Calculated properties

Formula & Space group & System & Theory & Result \\
\hline
NbSn$_{2}$S$_{4}$Se$_{2}$ & C2/m & - & r2SCAN+D3(BJ) & lattice constant a 13.62 Å; lattice constant b 3.598 Å; lattice constant c 8.849 Å \\
Ti$_{2}$Ga & I4/mmm & neutral titanium antisite on the gallium site, 27-site supercell & r²SCAN & density of states within about 0.4 eV of the Fermi level 0.829 states/eV per atom \\
LaNiCuSi2 & I-4m2 & (100) surface, 8.2 Å film & PBEsol & density of states within about 0.2 eV of the Fermi level 0.736 states/eV per atom \\
Na$_{5}$AsO$_{4}$Te & P4/nmm & - & MACE-MPA-0+D3(BJ) (machine-learned potential) & volume 20 Å³/atom \\